With PBEsol, we obtain for the V_Co^{×} defect in Nb2CoPt (P4/mmm) (simulation box of 32 atoms) a mean outward NN displacement Δr around the defect of 0.006 Å and a displacement d_max of the most displaced host atom of 0.027 Å.